Task: estimate the HSE06 result for CaMgS2O8 [R-3].
Answer: calculated smallest direct gap 8.259 eV